Simulation summary

DFT (PBEsol) run on PdCl4 (I41md) finished: DOS within ~0.4 eV of EF = 0.779 states/eV per atom, ω_max(Γ) of the simulation cell = 349.8 1/cm
vdW-DF-cx run on L12-ordered CoNi3 finished: DOS within ~0.4 eV of EF = 1.423 states/eV per atom, spin polarisation in the vicinity of the Fermi level = -72.65 %, largest single-site spin moment (m_max) = 1.670 μB [measured: CoNi3 (Fm-3m): ordered moment 1.9 μB (for Co, neutron diffraction)]
r2SCAN+SOC run on Ag2RhIr3Ca4 (Cm) finished: DOS within ~0.4 eV of EF = 0.527 states/eV per atom, ΔE_mix vs. Immm Ca2Rh2Ag and Immm Ca2Ir2Ag = 6.995 meV atom⁻¹
DFT (r2SCAN) run on Ba2CaSi6 (R-3) finished: DOS within ~0.4 eV of EF = 0.201 states/eV per atom, ΔE_mix vs. P-3m1 BaSi2 and P-3m1 CaSi2 = 16.21 meV atom⁻¹
AM05 run on Rh6AlHf2Sc3 (Immm), -3.6% equibiaxial strain in (010), other strain components zero finished: DOS within ~0.4 eV of EF = 0.594 states/eV per atom
DFT (PBEsol) run on AlTi4Sb (P-1) finished: DOS within ~0.4 eV of EF = 0.904 states/eV per atom
r2SCAN+SOC run on GaZnZr2Sc4C2 (I4/mmm) finished: DOS within ~0.4 eV of EF = 0.344 states/eV per atom
DFT (LDA) run on Mo2CaO5 (P21/m), under biaxial strain of +3% in the (100) plane finished: DOS within ~0.4 eV of EF = 0.459 states/eV per atom
DFT (LDA) run on ScV2CrN (P4/mmm) finished: DOS within ~0.4 eV of EF = 1.056 states/eV per atom
hybrid DFT (HSE06) run on Ni4Pt3MnFe (Imm2) finished: DOS within ~0.4 eV of EF = 0.317 states/eV per atom, spin polarisation in the vicinity of the Fermi level = -29.98 %, largest single-site spin moment (m_max) = 4.213 μB
r2SCAN+rVV10 run on AgNi4 (Immm) finished: DOS within ~0.4 eV of EF = 1.071 states/eV per atom, spin polarisation in the vicinity of the Fermi level = -70.87 %, largest single-site spin moment (m_max) = 0.775 μB
hybrid DFT (HSE06) run on Os2LuSi2 (I4/mmm) finished: DOS within ~0.4 eV of EF = 0.399 states/eV per atom
HISS run on V3Zn6Al2Ga (C2/m), at 8 GPa finished: DOS within ~0.4 eV of EF = 0.199 states/eV per atom
r2SCAN-L run on ReWMoS5Te (Cm) finished: DOS within ~0.4 eV of EF = 0.334 states/eV per atom
N12 run on Fe2MgO3 (C2/m), 1.5 GPa (remark: not the ground state) finished: DOS within ~0.4 eV of EF = 0.631 states/eV per atom, largest single-site spin moment (m_max) = 3.302 μB
hybrid DFT (HSE06) run on VZr5C6 (P-3m1) finished: DOS within ~0.4 eV of EF = 0.192 states/eV per atom